Simulation summary

Formula & Space group & System & Method & Remark & Result \\
\hline
Al(N(CH$_{3}$)$_{2}$)Br$_{2}$ adsorbed on Al/Sc-terminated Al$_{3}$Sc(111) & - & - & rev-vdW-DF2 & - & C-N bond length within the adsorbate 1.48 Å \\
a-In–Ga–Zn–O with cation ratio In:Ga:Zn = 2:1:2 & - & O atom (bonded to 1 In and 3 Zn; 3.00 Å from the defect) at interstitial H (charge -1; as H on metal; nearest metals In at 1.8 Å, Zn at 1.8 Å, In at 3.0 Å, Zn at 3.1 Å and Zn at 3.2 Å) & HSE06 on r2SCAN geometries & such values missed their lab check; a learned potential made the glass; usually not the lowest form at this charge & quadrupole coupling C_Q of ¹⁷O -2.77 MHz \\
silicon-rich hydrogenated amorphous silicon nitride (SiN:H) with 13% H (modelled as Si52N56H16) & - & reaction Si-N + H2 → Si-H + H-N of one molecule with one Si-N bond, at one 1.85 Å bond picked for a low transition state, with the attacked Si bonded to 4 N, and the leaving N to 3 Si at angles of 110° and 131° to the bond & r2SCAN on r2SCAN+rVV10 geometries & barely checked against measurements; the glass is a bond-switching model; probably about 0.2 eV too low, to judge by coupled cluster on molecules & transition-state energy (relative to the free gas and the empty glass) 1.30 eV; activation barrier (from the molecule's lowest state beside the bond) 1.31 eV \\
elementary step cyclo[CH(SiCl$_{3}$)CHCHCHCH]* → cyclo[CH(SiCl$_{2}$)CHCHCHCH]* + Cl* on ScSi(010) (Sc/Si termination, lattice parameters c < a < b) & - & - & harmonic transition-state theory on RPBE//rev-vdW-DF2 & - & log10 of the forward rate constant in s⁻¹ (200 °C) 9.2; log10 of the forward rate constant in s⁻¹ (300 °C) 9.7; log10 of the forward rate constant in s⁻¹ (400 °C) 10.1; log10 of the reaction probability per collision from the gas (300 °C) -5.5 \\
CH$_{3}$CN adsorbed on the Ni/Si termination of NiSi(111) & - & - & r2SCAN+rVV10//rev-vdW-DF2 & the same calculation in rev-vdW-DF2 missed its lab check & adsorption energy (negative if bound) -2.13 eV; formation energy (against CH4(g), NH3(g) and H2(g)) 1.70 eV \\
diamond cubic Si & Fd-3m & interstitial N, charge +1, C2v symmetry & RPBE at r2SCAN's lattice & - & bond length N-Si (the shortest at the defect, 64-site cell, one k-point) 1.712 Å \\
a-In–Ga–Zn–O with cation ratio In:Ga:Zn = 1:1:2 & - & In atom (bonded to 6 O at 2.09 to 2.31 Å), quenched structure 1, no defects & r2SCAN & such values missed their lab check, which had only other elements; a learned potential made the glass; the sign means little, as η is near 1 & quadrupole coupling C_Q of ¹¹⁵In 221 MHz; field-gradient asymmetry η 0.96 \\
*AlCl2I → *AlClI + *Cl on Al3Ta(110) (Al-terminated) & - & - & RPBE//rev-vdW-DF2 & - & activation barrier from the adsorbed reactant 0.36 eV; energy of the transition state relative to the gas-phase reactant -1.13 eV \\
a-Al$_{2}$O$_{3}$ with an OH site density of 7.2 sites/nm² & - & reaction O-H* + WCl5 → O-WCl4* + HCl at a full inhibitor layer of acetic acid (bound by AcOH + OH* → C2H3O2* + H2O; 5.4 per nm²), 1.11 nm² supercell, gas pressure 10 Pa & transition-state theory on HSE06-D3(BJ)//r2SCAN+rVV10 & not checked against measurements; a surface atom is drawn up, over an unknown barrier; an unconfirmed saddle; one patch of a glass that a learned potential made; other bonds change too; the reference layer relaxed to a lower form; the slab has a lower form; with estimated vibrations & Arrhenius activation energy of the reaction from the adsorbed state (400 °C) 2.89 eV; log10 of the rate constant of the reaction from the adsorbed state in s⁻¹ (400 °C) -7.8; log10 of the reaction probability per collision (400 °C) -16.5 \\
hydroxylated rutile SnO2(110), with 4.7 terminal OH and 4.7 bridging OH per nm², after adsorbing 4.7 HCl per nm² & - & reaction HCl(g) → HCl(surface, split or whole), simulation cell with a 1.29 nm² cross-section parallel to the surface & RPBE//r2SCAN+rVV10 & not checked against measurements; sensitive to the slab's thickness & mean reaction energy (from zero up to this coverage) -0.60 eV; mean reaction energy (from 3.1 per nm² up to this coverage) -0.55 eV \\
a free-standing (-101) film of 8 cation layers cut from monoclinic (P21/c) ZrO2 & - & with 2 H2O taken up on each face per 35 Å² cell & LDA on r2SCAN+rVV10 geometries & the same calculation in r2SCAN+rVV10 missed its lab check & surface energy (mean of both faces, relative to the crystal and free H2O at 0 K) -0.03 J/m²; energy change from the bare film (per H2O taken up, negative if favorable) -1.710 eV \\
CH$_{3}$CH$_{2}$CH$_{2}$CH(ads) → CH$_{3}$CH$_{2}$CH$_{2}$C(ads) + H(ads) on TiSi(210) (Si termination, b < c < a setting) & - & - & r2SCAN+rVV10//rev-vdW-DF2 & not checked against measurements & reaction energy (each species adsorbed separately) 0.39 eV \\
asymmetric 27.8° grain boundary (2 -8 7)/(-10 4 1) (Σ13) in fluorite AuAl2 & - & - & r2SCAN & may depend on the cell's size & radius of the largest interstitial hole, to the nearest nucleus 2.63 Å \\
amorphous InGaZnO4 (cooled at 270 K/ps) & - & O atom (bonded to 2 In, 1 Ga and 1 Zn; 2.80 Å from the defect) at interstitial H (charge -1; as H on metal; nearest metals Zn at 1.6 Å, In at 1.9 Å, Zn at 2.9 Å, In at 3.1 Å and Ga at 3.2 Å) & r2SCAN & such values missed their lab check; a learned potential made the glass; usually not the lowest form at this charge & quadrupole coupling C_Q of ¹⁷O -2.57 MHz; field-gradient asymmetry η 0.69 \\
[Co(C$_{3}$H$_{3}$O$_{4}$)(H$_{2}$O)$_{5}$]⁺ in aqueous solution & - & octahedral, quartet, ligand bound by 1 carboxyl O, protonated at carboxyl O; ligand, in any protonation state: malonate & B3LYP-D4/C-PCM with no outer waters & - & bond length from Co to the ligand's carboxyl O 2.087 Å; shortest bond length from Co to water 2.112 Å; longest bond length from Co to water 2.134 Å \\
amorphous InZnO_x (In/Zn = 1/2) & - & O atom (bonded to 3 In and 1 Zn; to 2 In and 2 Zn without the defect; 2.35 Å from the defect) at an O vacancy (charge +2; the missing O was bonded to 4 In; nearest metals In at 2.4 Å, In at 2.4 Å, In at 2.5 Å, In at 2.7 Å and Zn at 3.0 Å) & r2SCAN & such values missed their lab check; a learned potential made the glass; the structure isn't a minimum in HSE06; the sign means little, as η is near 1 & quadrupole coupling C_Q of ¹⁷O 3.41 MHz; field-gradient asymmetry η 0.97 \\